First-principles data

[r²SCAN] non-crystalline InGaZnO4 formed by cooling at 3 kelvin per picosecond, O atom (bonded to 1 In, 1 Ga and 1 Zn; 3.46 Å from the defect) at an O vacancy holding two H (charge 0; as two H on metals; the missing O was bonded to 2 In and 1 Ga; nearest metals Ga at 1.9 Å, In at 2.0 Å, In at 2.5 Å, Zn at 3.1 Å and Ga at 3.4 Å) (remark: such values missed their lab check; a learned potential made the glass): ¹⁷O C_Q = 3.45 MHz, EFG asymmetry parameter η = 0.79